When Eu2 In1 K1 Se4 (Cmmm) is calculated with r2SCAN+rVV10, the crystallographic density Dx is 5.74 g cm⁻³, the ΔE vs. competing phases is 64 meV/atom, the cohesive energy is 4.06 eV atom⁻¹ and the density of states at the Fermi energy is 0.60 per eV per atom.
When Au1 Tm1 (Cmcm) is calculated with GGA-PBE, the crystallographic density Dx is 13.15 g cm⁻³, the ΔE vs. competing phases is -87 meV/atom and the density of states at the Fermi energy is 0.71 per eV per atom.
We ran r²SCAN on Ag7 F15 Zr1 (Cm) and found that its crystallographic density Dx is 5.68 g cm⁻³, its ΔE vs. competing phases is 19 meV/atom and its cohesive energy is 3.56 eV atom⁻¹.
In the lab, KH2AsO4 (I-42d) shows a density of 2.867 g/cm³ (specific gravity). When KH2AsO4 (Fdd2) is calculated with r2SCAN+rVV10, the crystallographic density Dx is 2.96 g cm⁻³, the ΔE vs. competing phases is -26 meV/atom and the cohesive energy is 3.99 eV atom⁻¹.
When Ir4 Mg1 Rh4 Ta2 (P4/mmm) is calculated with GGA-PBE, the crystallographic density Dx is 14.92 g cm⁻³, the ΔE vs. competing phases is 190 meV/atom, the cohesive energy is 6.74 eV atom⁻¹ and the density of states at the Fermi energy is 0.80 per eV per atom.
When Au3 Rb3 Sb2 (R-3m) is calculated with r2SCAN+rVV10, the crystallographic density Dx is 7.02 g cm⁻³, the ΔE vs. competing phases is -35 meV/atom and the cohesive energy is 2.95 eV atom⁻¹.
As measured, AuCl (orthorhombic) has a density of 7.6 g/cm³ (298 K). We ran r2SCAN+D4 on gold(I) chloride (AuCl) (P4_2/ncm) and found that its crystallographic density Dx is 7.75 g cm⁻³.
We ran r²SCAN on CsLaAl4Si4 (P-3m1) and found that its crystallographic density Dx is 3.36 g cm⁻³, its ΔE vs. competing phases is 17 meV/atom, its cohesive energy is 4.01 eV atom⁻¹ and its density of states at the Fermi energy is 0.31 per eV per atom.
When Ra2MnReO6 (P-3m1) is calculated with r²SCAN, the crystallographic density Dx is 8.66 g cm⁻³, the ΔE vs. competing phases is 68 meV/atom and the cohesive energy is 5.44 eV atom⁻¹.
When Co2 O5 Rb3 (Cm) is calculated with r2SCAN+U, the crystallographic density Dx is 3.40 g cm⁻³ and the ΔE vs. competing phases is 54 meV/atom.
We ran r2SCAN+rVV10 on Ta2CCl2 (R-3m) and found that its crystallographic density Dx is 9.45 g cm⁻³, its ΔE vs. competing phases is 145 meV/atom, its cohesive energy is 6.47 eV atom⁻¹ and its density of states at the Fermi energy is 0.26 per eV per atom.
We ran r2SCAN+rVV10 on Ca1 Se4 Sn1 Sr2 (Cmmm) and found that its crystallographic density Dx is 4.71 g cm⁻³, its ΔE vs. competing phases is 49 meV/atom and its cohesive energy is 4.40 eV atom⁻¹.
We ran r2SCAN+U on Cr1 Cu1 Mn1 O4 (P2/m) and found that its crystallographic density Dx is 4.64 g cm⁻³.
When Bi1 La1 O2 Te1 (Cmcm) is calculated with GGA-PBE, the crystallographic density Dx is 7.77 g cm⁻³, the ΔE vs. competing phases is 70 meV/atom and the cohesive energy is 5.01 eV atom⁻¹.
When As1 Sb2 Te2 (C2/m) is calculated with r2SCAN+rVV10, the crystallographic density Dx is 6.23 g cm⁻³, the cohesive energy is 2.78 eV atom⁻¹ and the density of states at the Fermi energy is 0.179 per eV per atom.
Experiment gives Al1 Bi1 O3 (perovskite, R3c) a density of 8.201 g/cm³ (from unit-cell volume). When Al1 Bi1 O3 (Cm) is calculated with optB86b-vdW, the crystallographic density Dx is 7.91 g cm⁻³ and the ΔE vs. competing phases is 28 meV/atom.